Within r2SCAN+rVV10, amorphous C₅₄Si₂₈N₁₈ (2.683 g/cm3) (remark: a learned potential made the glass; the alloy has partly unmixed; this method failed its lab check; its conductivities tend to be low) is found to have a κAF at 100 K of 0.470 W/(m·K), a κAF at 150 K of 0.774 W/(m·K), a κAF at 200 K of 1.01 W/(m·K), a κAF at 250 K of 1.19 W/(m·K), a κAF at 400 K of 1.49 W/(m·K) and a κAF at 500 K of 1.59 W/(m·K).
amorphous Si₀.₇₂Ca₀.₁₇Y₀.₁₁O₁.₀₂₁N₀.₅₀₃ was studied in r2SCAN+rVV10 (remark: a learned potential made the glass; this method failed its lab check; its conductivities tend to be low), where its κAF at 600 K equals 1.01 W/(m·K).
Within r2SCAN+rVV10, amorphous Ti61Hf31Pb8 oxide (remark: a learned potential made the glass; this method failed its lab check; its conductivities tend to be low) is found to have a κAF at 100 K of 0.390 W/(m·K), a κAF at 150 K of 0.576 W/(m·K), a κAF at 200 K of 0.719 W/(m·K), a κAF at 250 K of 0.824 W/(m·K), a κAF at 400 K of 0.995 W/(m·K) and a κAF at 500 K of 1.05 W/(m·K).
amorphous Zn67In20Ga13 oxide was studied in r2SCAN+rVV10 (remark: a learned potential made the glass; this method failed its lab check; its conductivities tend to be low), where its κAF at 100 K equals 0.468 W/(m·K), its κAF at 150 K equals 0.594 W/(m·K), its κAF at 200 K equals 0.676 W/(m·K), its κAF at 250 K equals 0.732 W/(m·K), its κAF at 400 K equals 0.815 W/(m·K) and its κAF at 500 K equals 0.839 W/(m·K).
Within r2SCAN+rVV10, amorphous Si₀.₈₂La₀.₁₂Al₀.₀₆O₀.₈₀₁N₀.₇₃₉ (remark: a learned potential made the glass; this method failed its lab check; its conductivities tend to be low) is found to have a κAF at 600 K of 1.19 W/(m·K).
amorphous Ga₁₁Te₈₉ was studied in r2SCAN+rVV10 (remark: a learned potential made the glass; this method failed its lab check; its conductivities tend to be low), where its κAF at 600 K equals 0.131 W/(m·K).
amorphous 53.8Al₂O₃–18.5ZrO₂–16.9BaO–10.8SiO₂ (mol%) was studied in r2SCAN+rVV10 (remark: a learned potential made the glass; this method failed its lab check; its conductivities tend to be low), where its κAF at 600 K equals 1.17 W/(m·K).
amorphous 80.2ZnO–15Ga₂O₃–4.8In₂O₃ (mol%) was studied in r2SCAN+rVV10 (remark: a learned potential made the glass; this method failed its lab check; its conductivities tend to be low), where its κAF at 100 K equals 0.465 W/(m·K), its κAF at 150 K equals 0.591 W/(m·K), its κAF at 200 K equals 0.674 W/(m·K), its κAF at 250 K equals 0.729 W/(m·K), its κAF at 400 K equals 0.813 W/(m·K) and its κAF at 500 K equals 0.838 W/(m·K).